{"formula": "Ta2WGa2", "sg": "P4/mbm, #127", "xc": "r2SCAN", "imaginary part of the interband dielectric function at 0.5 eV": 87, "imaginary part of the interband dielectric function at 0.75 eV": 59, "imaginary part of the interband dielectric function at 1 eV": 39, "imaginary part of the interband dielectric function at 1.25 eV": 33, "imaginary part of the interband dielectric function at 1.5 eV": 26, "imaginary part of the interband dielectric function at 2 eV": 19}
{"formula": "Heusler Cu2TiAl", "xc": "r2SCAN", "imaginary part of the interband dielectric function at 3 eV": 10, "imaginary part of the interband dielectric function at 5 eV": 15}
{"formula": "RuIr2Ga3", "sg": "Cmmm, #65", "xc": "r2SCAN", "imaginary part of the interband dielectric function at 3 eV": 13, "imaginary part of the interband dielectric function at 5 eV": 6.9}
{"formula": "BaSrGe4", "sg": "Immm, #71", "xc": "r2SCAN", "imaginary part of the interband dielectric function at 3 eV": 12, "imaginary part of the interband dielectric function at 5 eV": 6.9}
{"formula": "La2RhIrP2O2", "sg": "P-4m2", "xc": "r2SCAN", "imaginary part of the interband dielectric function at 3 eV": 7.9, "imaginary part of the interband dielectric function at 5 eV": 4.6}
{"formula": "Zr3RuRh2", "sg": "P4/mmm", "xc": "r2SCAN", "imaginary part of the interband dielectric function at 0.5 eV": 73, "imaginary part of the interband dielectric function at 0.75 eV": 39, "imaginary part of the interband dielectric function at 1 eV": 24, "imaginary part of the interband dielectric function at 1.25 eV": 18, "imaginary part of the interband dielectric function at 1.5 eV": 16, "imaginary part of the interband dielectric function at 2 eV": 13}
{"formula": "AuSbAs", "sg": "P213, #198", "xc": "r2SCAN", "imaginary part of the interband dielectric function at 3 eV": 22, "imaginary part of the interband dielectric function at 5 eV": 5.9}
{"formula": "Hf3Zn2Ga4", "sg": "C2/m", "xc": "r2SCAN", "imaginary part of the interband dielectric function at 0.5 eV": 71, "imaginary part of the interband dielectric function at 0.75 eV": 31, "imaginary part of the interband dielectric function at 1 eV": 23, "imaginary part of the interband dielectric function at 1.25 eV": 23, "imaginary part of the interband dielectric function at 1.5 eV": 22, "imaginary part of the interband dielectric function at 2 eV": 20}
{"formula": "AsTe2", "sg": "C2/m, #12", "xc": "r²SCAN+rVV10", "imaginary part of the interband dielectric function at 0.5 eV": 25, "imaginary part of the interband dielectric function at 0.75 eV": 12, "imaginary part of the interband dielectric function at 1 eV": 12, "imaginary part of the interband dielectric function at 1.25 eV": 16, "imaginary part of the interband dielectric function at 1.5 eV": 22, "imaginary part of the interband dielectric function at 2 eV": 36}
{"formula": "VMo4", "sg": "R-3m", "xc": "r2SCAN", "imaginary part of the interband dielectric function at 0.5 eV": 50, "imaginary part of the interband dielectric function at 0.75 eV": 27, "imaginary part of the interband dielectric function at 1 eV": 35, "imaginary part of the interband dielectric function at 1.25 eV": 39, "imaginary part of the interband dielectric function at 1.5 eV": 35, "imaginary part of the interband dielectric function at 2 eV": 29}
{"formula": "BaMgZnSi2", "sg": "I-4m2, #119", "xc": "r2SCAN", "imaginary part of the interband dielectric function at 0.5 eV": 19, "imaginary part of the interband dielectric function at 0.75 eV": 9.8, "imaginary part of the interband dielectric function at 1 eV": 9.3, "imaginary part of the interband dielectric function at 1.25 eV": 12, "imaginary part of the interband dielectric function at 1.5 eV": 17, "imaginary part of the interband dielectric function at 2 eV": 17}
{"formula": "HfCu5Al7", "sg": "Imm2, #44", "xc": "r2SCAN", "imaginary part of the interband dielectric function at 3 eV": 20, "imaginary part of the interband dielectric function at 5 eV": 7.7}
{"formula": "MnCo5", "sg": "Cmmm", "xc": "r2SCAN", "imaginary part of the interband dielectric function at 0.5 eV": 60, "imaginary part of the interband dielectric function at 0.75 eV": 28, "imaginary part of the interband dielectric function at 1 eV": 20, "imaginary part of the interband dielectric function at 1.25 eV": 16, "imaginary part of the interband dielectric function at 1.5 eV": 15, "imaginary part of the interband dielectric function at 2 eV": 21}
{"formula": "La2Pt2In", "sg": "Cmmm, #65", "xc": "r2SCAN", "imaginary part of the interband dielectric function at 0.5 eV": 53, "imaginary part of the interband dielectric function at 0.75 eV": 35, "imaginary part of the interband dielectric function at 1 eV": 30, "imaginary part of the interband dielectric function at 1.25 eV": 24, "imaginary part of the interband dielectric function at 1.5 eV": 20, "imaginary part of the interband dielectric function at 2 eV": 13}
{"formula": "Hf4NiIr3", "sg": "I4/mmm, #139", "xc": "r2SCAN", "imaginary part of the interband dielectric function at 0.5 eV": 77, "imaginary part of the interband dielectric function at 0.75 eV": 54, "imaginary part of the interband dielectric function at 1 eV": 33, "imaginary part of the interband dielectric function at 1.25 eV": 22, "imaginary part of the interband dielectric function at 1.5 eV": 17, "imaginary part of the interband dielectric function at 2 eV": 12}
{"formula": "Ta3W5", "sg": "P4/mmm, #123", "xc": "r2SCAN", "imaginary part of the interband dielectric function at 0.5 eV": 56, "imaginary part of the interband dielectric function at 0.75 eV": 39, "imaginary part of the interband dielectric function at 1 eV": 25, "imaginary part of the interband dielectric function at 1.25 eV": 26, "imaginary part of the interband dielectric function at 1.5 eV": 27, "imaginary part of the interband dielectric function at 2 eV": 23}
{"formula": "Ti3Ni2RhGa3", "sg": "P-62m", "xc": "r2SCAN", "imaginary part of the interband dielectric function at 0.5 eV": 29, "imaginary part of the interband dielectric function at 0.75 eV": 28, "imaginary part of the interband dielectric function at 1 eV": 30, "imaginary part of the interband dielectric function at 1.25 eV": 23, "imaginary part of the interband dielectric function at 1.5 eV": 25, "imaginary part of the interband dielectric function at 2 eV": 31}
{"formula": "CsCl-type RhIn", "sg": "Pm-3m, #221", "xc": "r2SCAN", "imaginary part of the interband dielectric function at 3 eV": 11, "imaginary part of the interband dielectric function at 5 eV": 12}
{"formula": "GaV2O4", "sg": "I41/amd, #141", "xc": "r²SCAN+U", "imaginary part of the interband dielectric function at 3 eV": 0.83, "imaginary part of the interband dielectric function at 5 eV": 1.5}
{"formula": "Sc2IrPd3Sn4", "sg": "P-4m2, #115", "xc": "r2SCAN", "imaginary part of the interband dielectric function at 3 eV": 9.7, "imaginary part of the interband dielectric function at 5 eV": 7.0}
{"formula": "Mg5Au4Zn4", "sg": "I4/m, #87", "xc": "r2SCAN", "imaginary part of the interband dielectric function at 3 eV": 6.3, "imaginary part of the interband dielectric function at 5 eV": 2.3}
{"formula": "Sr2IrZn3Sn4", "sg": "P-4m2, #115", "xc": "r2SCAN", "imaginary part of the interband dielectric function at 0.5 eV": 68, "imaginary part of the interband dielectric function at 0.75 eV": 36, "imaginary part of the interband dielectric function at 1 eV": 35, "imaginary part of the interband dielectric function at 1.25 eV": 20, "imaginary part of the interband dielectric function at 1.5 eV": 13, "imaginary part of the interband dielectric function at 2 eV": 18}
{"formula": "AgP2", "sg": "C2/m, #12", "xc": "r2SCAN", "imaginary part of the interband dielectric function at 3 eV": 20, "imaginary part of the interband dielectric function at 5 eV": 12}
{"formula": "In4SbSe3", "sg": "I4/mmm", "xc": "r²SCAN+rVV10", "imaginary part of the interband dielectric function at 0.5 eV": 33, "imaginary part of the interband dielectric function at 0.75 eV": 7.8, "imaginary part of the interband dielectric function at 1 eV": 5.3, "imaginary part of the interband dielectric function at 1.25 eV": 6.2, "imaginary part of the interband dielectric function at 1.5 eV": 7.9, "imaginary part of the interband dielectric function at 2 eV": 9.7}